Within r2SCAN+rVV10 with HSE06 band edges, interstitial ruthenium in wurtzite cadmium(II) selenide (No. 186) (under the most favourable growth conditions for the dopant, Δμ_Ru = 0 eV relative to the elemental phase) (remark: a lower state may be missing; not checked against measurements) is found to have an E$_{f}$(q = +2, E$_{F}$ = E$_{VBM}$) of 1.51 eV, an E$_{f}$(q = +1, E$_{F}$ = E$_{VBM}$) of 2.39 eV, an E$_{f}$(q = 0, E$_{F}$ = E$_{VBM}$) of 3.79 eV, an E$_{f}$(q = -1, E$_{F}$ = E$_{VBM}$) of 6.35 eV and a formation energy for E$_{F}$ in the middle of the band gap of 3.09 eV.

A Hf atom (bonded to 5 O at 1.95 to 2.15 Å and 1 F at 2.17 Å; bonded to the added F; 1.5 Å into the amorphous HfO2 from the interface) at an O vacancy with added F (charge +1; 0.6 Å into the amorphous In3GaZn2O8 from the interface) in a stack of amorphous HfO2 on amorphous In3GaZn2O8 was studied in r2SCAN ΔSCF on HSE06 geometries (remark: atoms' shifts narrowly missed their lab check; one small model of the interface; includes a wider rearrangement of the stack; the frozen core made Hf's shifts 21% too large in test molecules), where its change in the same atom's Hf 4f binding energy on introducing the defect equals 0.40 eV.